First-principles data

* CoCu₂AuIn₂ (space group P4̄m2): DFT-PBEsol formation energy 0.07 eV/atom
* CaYSe₂ (space group P4/mmm): hybrid DFT (HSE06) calculated band gap 0.00 eV
* CdZnTe2 (space group Pna21): PBEsol+D3(BJ) (remark: doubtful: it includes the strain energy of another functional's geometry) formation energy -0.27 eV/atom
* Ta₂Nb₅ (space group I4/mmm), -1% biaxial strain in the (001) plane: DFT (r2SCAN) strain normal to the (001) plane 1.114 %